| formula | symmetry | functional | result |
|---|---|---|---|
| tetragonal Ta$_{4}$Nb$_{3}$Sn | P4/mmm | DFT-r2SCAN | Bader volume averaged over Ta sites 18.5 Å³; Bader volume averaged over Nb sites 17.1 Å³; Bader volume averaged over Sn sites 22.3 Å³ |
| monoclinic GaSi$_{2}$Te$_{6}$ | C2/c | r2SCAN+rVV10 | Bader volume averaged over Ga sites 18.2 Å³; Bader volume averaged over Si sites 16.0 Å³; Bader volume averaged over Te sites 40.4 Å³ |
| monoclinic La$_{8}$CoAl$_{2}$ | C2/m | DFT-r2SCAN | Bader volume averaged over La sites 29.1 Å³; Bader volume averaged over Co sites 25.4 Å³; Bader volume averaged over Al sites 35.7 Å³ |
| monoclinic K$_{2}$Ga$_{2}$Se$_{3}$ | C2/m | r2SCAN+rVV10 | Bader volume averaged over K sites 21.4 Å³; Bader volume averaged over Ga sites 17.9 Å³; Bader volume averaged over Se sites 37.9 Å³ |
| Sr2PtSbN | P4/mmm | r2SCAN+rVV10 | Bader volume averaged over Sr sites 19.0 Å³; Bader volume averaged over Pt sites 26.7 Å³; Bader volume averaged over Sb sites 42.9 Å³; Bader volume averaged over N sites 13.4 Å³ |
| CoRh3 | P-6m2 | DFT-r2SCAN | Bader volume averaged over Co sites 10.7 Å³; Bader volume averaged over Rh sites 14.0 Å³ |
| tetragonal CaMnNiGe$_{2}$ | I$\bar{4}$m2 | DFT-r2SCAN | Bader volume averaged over Ca sites 13.3 Å³; Bader volume averaged over Mn sites 13.5 Å³; Bader volume averaged over Ni sites 15.6 Å³; Bader volume averaged over Ge sites 21.9 Å³ |
| Sr6Sn2ON | Fm-3m | r2SCAN+rVV10 | Bader volume averaged over Sr sites 20.5 Å³; Bader volume averaged over Sn sites 57.3 Å³; Bader volume averaged over O sites 17.5 Å³; Bader volume averaged over N sites 20.1 Å³ |
| monoclinic Ba$_{2}$Pt$_{6}$InGe | C2/m | DFT-r2SCAN | Bader volume averaged over Ba sites 26.1 Å³; Bader volume averaged over Pt sites 23.9 Å³; Bader volume averaged over In sites 19.3 Å³; Bader volume averaged over Ge sites 15.0 Å³ |
| cubic NaCe$_{3}$Se$_{4}$ | Pm$\bar{3}$m | r2SCAN+rVV10 | Bader volume averaged over Na sites 9.2 Å³; Bader volume averaged over Ce sites 22.2 Å³; Bader volume averaged over Se sites 34.9 Å³ |
| Sr6YRh(BO3)6 | R-3 | DFT-r2SCAN | Bader volume averaged over Sr sites 16.2 Å³; Bader volume averaged over Y sites 12.3 Å³; Bader volume averaged over Rh sites 12.2 Å³; Bader volume averaged over B sites 1.5 Å³; Bader volume averaged over O sites 14.6 Å³ |
| La8RhIr3Au4 | R-3m | DFT-r2SCAN | Bader volume averaged over La sites 22.7 Å³; Bader volume averaged over Rh sites 30.2 Å³; Bader volume averaged over Ir sites 31.9 Å³; Bader volume averaged over Au sites 34.8 Å³ |
| monoclinic potassium dimolybdate | C2/m | DFT-r2SCAN | Bader volume averaged over K sites 20.3 Å³; Bader volume averaged over Mo sites 11.7 Å³; Bader volume averaged over O sites 20.5 Å³ |
| hexagonal Y$_{5}$Pt$_{3}$ | P6$_{3}$/mcm | DFT-r2SCAN | Bader volume averaged over Y sites 17.3 Å³; Bader volume averaged over Pt sites 33.9 Å³ |
| rhombohedral KLiPb$_{2}$Br$_{6}$ | R3 | r2SCAN+rVV10 | Bader volume averaged over K sites 21.1 Å³; Bader volume averaged over Li sites 4.2 Å³; Bader volume averaged over Pb sites 25.9 Å³; Bader volume averaged over Br sites 41.6 Å³ |
| Fe4ZnAl5 | Pmmm | DFT-r2SCAN | Bader volume averaged over Fe sites 18.0 Å³; Bader volume averaged over Zn sites 16.3 Å³; Bader volume averaged over Al sites 8.2 Å³ |